[r2SCAN on HSE06 geometries] 4H-SiC in #186, Pt replacing Si (PtSi), 4H polytype, charge -1, spin 3/2, on the hexagonal site of Si, about C3v symmetry, nucleus: C with 4 Si at 1.87 to 1.90 Å, 4.8 Å from the atom with the most spin, mean of 3 alike (remark: in a test radical the isotropic part was over 25% off the all-electron value): A_iso(¹³C) = 4.37 MHz, axial component b of the carbon-13 hyperfine tensor (A∥ = a + 2b) = 0.64 MHz